Calculated properties

Compound & Symmetry & System & Functional & Remark & Result \\
\hline
α-cristobalite SiO2(101) with 4.9 single silanols per nm² & - & band of the Si-O stretch of O bonded to Si and Zn (one mode per cell) at the reacting site after the step Zn-O-H* + Hf(NMe2)4 → Zn-O-Hf(NMe2)3* + HNMe2 (earlier: ZnMe2 binds at O-H and loses Me as CH4, then H2O replaces the grafted group's Me with OH, releasing CH4), 1.6 nm² cell & rev-vdW-DF2 & such values missed their lab check in r2SCAN+rVV10; the product may have lower forms & ω$_{harm}$ 1057 cm-1 \\
bare Rh(111) & - & band of the C-C stretch of CH3 bonded to C (2 modes per cell) at the reacting site after the step ZnEt2 → ZnEt* + Et*, 1.0 nm² cell & rev-vdW-DF2 & not checked against measurements; the product may have lower forms & IR intensity per cell from the dynamic dipole normal to the surface 6.8 km/mol \\
fluorinated monoclinic HfO$_2$(001) with 7.6 × 10¹⁴ bridging F atoms/cm² & - & F atom (bonded to C; one of 3 alike) of intact adsorbed CF4, coverage 0.95 per nm² & r²SCAN ΔSCF on r²SCAN+rVV10 geometries & its lab check passed, but had no case like this; one of several forms of this termination; the surface is metastable, as it has a lower form & F 1s core ionization energy (relative to the vacuum level of the surface with no adsorbate, calibrated using one experimental peak) 695.14 eV \\
ZnInGaO4 & R3m & Pb on Ga's site, ordered model, charge +1, no free-carrier scattering, 1e20 defects/cm³ & PBEsol (partly with r²SCAN force constants) + T-matrix and Boltzmann transport & the same calculation in r2SCAN missed its lab check on dopants that give free carriers; the defect's scattering is probably a little low; the real, disordered material conducts heat much less well & mode-averaged phonon-defect scattering rate at 0.5 THz with only the interatomic force constants (IFCs) perturbed 0.0080 ns⁻¹; mode-averaged phonon-defect scattering rate at 1 THz with only the interatomic force constants (IFCs) perturbed 0.12 ns⁻¹; mode-averaged phonon-defect scattering rate at 1.5 THz with only the interatomic force constants (IFCs) perturbed 0.70 ns⁻¹; mode-averaged phonon-defect scattering rate at 2 THz with only the interatomic force constants (IFCs) perturbed 5.6 ns⁻¹; mode-averaged phonon-defect scattering rate at 3 THz with only the interatomic force constants (IFCs) perturbed 27 ns⁻¹; mode-averaged phonon-defect scattering rate at 4 THz with only the interatomic force constants (IFCs) perturbed 43 ns⁻¹ \\
α-Al$_2$O$_3$(0001) bearing 15.3 bridging OH per nm² (hydroxylated) & - & reaction O-H* + Zr(MeCp)2Me(OMe) → O-Zr(MeCp)2(OMe)* + CH4 (first ligand exchange), 1.37 nm² cell & RPBE//r²SCAN+rVV10 & not checked against measurements & reactant adsorption energy (negative if bound) 0.48 eV; E(separated products) − E(separated reactants) 0.30 eV; ΔE (separated reactants → adsorbed products, before desorption) 0.37 eV; E$_{des}$ of the gas-phase product -0.07 eV \\
cubic In$_2$O$_3$ & - & F interstitial, charge 0, C1 symmetry, local vibrational mode: the highest of 2, mostly of atoms other than the defect's F & HSE06 at r²SCAN's lattice & its lab check passed, but had no case like this & harmonic vibrational wavenumber 670 cm-1 \\
β-Si$_3$N$_4$(0001) surface with 6.0 NH$_2$ and 6.0 NH groups per nm² & - & C atom (in C6H18N3Zr; bonded to 3 H and N; one of 2 alike) of the adsorbed product of the step N-Zr(NEtMe)3* + NH3 → N-Zr(NH2)(NEtMe)2* + HNEtMe (earlier: Zr(NEtMe)4 binds at N-H and loses NEtMe as HNEtMe), coverage 0.67 per nm² & r²SCAN on r²SCAN+rVV10 geometries & the product may have lower forms & C Bader charge (ground state) 0.38 e; final-state partial charge on C from Bader analysis, including the charge of the core hole -0.74 e; extra electrons in the adsorbate's Bader volumes with the core hole relative to the ground state (overestimate of charge transfer) 0.14; range (max − min) of C 1s shifts over like atoms in the initial-state approximation 0.21 eV \\
clean Ir(111) & - & band of the bend of CH bonded to two C and Pt (the 4th highest in wavenumber of 4 such; one mode per cell) at the reacting site after the step Pt(MeCp)Me3 → C9H15Pt* + H* (Pt(MeCp)Me3 dissociates at a C-H bond of the ring's methyl), 1.0 nm² cell & rev-vdW-DF2 & such values missed their lab check in r2SCAN+rVV10; the product may have lower forms & ω$_{harm}$ 797 cm-1 \\
gaseous BBr3(py) & - & name: tribromo(pyridine)boron & binary-encounter-Bethe (BEB) theory on Hartree-Fock orbitals with an ωB97M-V threshold & this method missed its lab check & peak total electron-impact ionisation cross-section 25.1 Å² \\
otherwise clean AlN(10$\bar{1}$0) surface & - & reaction Al(CH3)2* + H* → AlCH3* + CH4(g) (elimination from an adsorbed fragment; the group's CH3 leaves with the other site's H) at two bonded surface atoms (Al-H and N-Al(CH3)2), 1.23 nm² cell & r²SCAN+rVV10 & its k-points omit Γ, so the gap may be too wide; the surface rearranged as it relaxed & energy of the slab's highest occupied state with respect to vacuum prior to reaction -6.14 eV; slab LUMO energy relative to vacuum before the reaction step -2.72 eV; vacuum-aligned highest occupied eigenvalue of the slab in the final state without any gas-phase product -4.57 eV; vacuum-referenced LUMO level of the slab after the step and desorption of any gaseous product -2.62 eV \\
zinc blende SiGe & F$\bar{4}$3m, #216 & Fe substituting for Si, an ordered alloy, in its lowest form at each charge & r²SCAN & one charge would lose its carrier to a band; not checked against measurements & transition level ε(−1/−2) measured from the VBM 0.87 eV; dε(-1/-2)/dP, referenced to the VBM 0 meV/GPa; rate of change with pressure of E$_C$ − E$_T$ for the (-1/-2) level -17 meV/GPa \\
CH$_3$CH(CH$_3$)OH* → CH$_3$CH(CH$_3$)O* + H* on ethylbenzene-precovered Ru(0001) (1.3 molecules/nm²) & - & 1.59 nm² cell, PhEt: ethylbenzene & optB88-vdW//rev-vdW-DF2 & the same calculation in rev-vdW-DF2 missed its lab check on clean surfaces' barriers; any barrier to entering the layer is left out & apparent activation barrier, referenced to the gas-phase reactant -0.26 eV \\